La2(CN2)NCl in #65 | r2SCAN+rVV10 | enthalpy of formation: -1.64 eV atom⁻¹
La-Co-Sn compound La6CoSn2 in #38 | r²SCAN | enthalpy of formation: -0.49 eV atom⁻¹
Ho3CuSnS7 (holmium copper tin sulfide) in #173 | HSE | enthalpy of formation: -1.59 eV atom⁻¹
AgUF6 (silver uranium fluoride) in #132 | r2SCAN+rVV10 | enthalpy of formation: -3.17 eV atom⁻¹
Sr3Ga2O6 (strontium gallium oxide) in #14 | HSEsol | enthalpy of formation: -2.54 eV atom⁻¹
γ-brass Au5Cd8 | r²SCAN | enthalpy of formation: -0.16 eV atom⁻¹
Na2MgSiO4 in Pc | HSE | enthalpy of formation: -2.54 eV atom⁻¹
DAG (Dy3Al5O12) | HSE06+D3 | enthalpy of formation: -3.51 eV atom⁻¹
W54O (tungsten oxide) in #115, no spin | r²SCAN | enthalpy of formation: 0.01 eV atom⁻¹
Ag2SiP2 in I-42d | r²SCAN | enthalpy of formation: 0.10 eV atom⁻¹
Tb4GeSi3 in Pmm2 | r²SCAN | enthalpy of formation: -0.92 eV atom⁻¹
La-Ta-Ir compound LaTa2Ir2 in #139 | r²SCAN | enthalpy of formation: -0.69 eV atom⁻¹